Calculated properties

Crystal, Symmetry, System, Theory, Remark, Result
Hf2O2STe, P21, -, PBE, -, hole mass (harmonic mean over directions) 0.597 m_e
zinc-blende tin monocarbide, "F-43m, no. 216", "(110) surface, H-capped slab of thickness 7.2 Å", WC, doubtful: it includes the strain energy of another functional's geometry, surface energy relative to the bulk and H2 molecules -0.283 J/m²
L12 NiPt3, Pm-3m, "neutral Ni vacancy, 32-atom cell, Pt-rich", PBEsol, doubtful, defect formation energy 0.83 eV
GaB4P5, "Cm, no. 8", "neutral Ga on the P site (site 1 of 5), periodic cell with 30 atoms", PBEsol, -, mean outward shift of the defect site's first shell of neighbours 0.137 Å; largest shift of a host atom 0.147 Å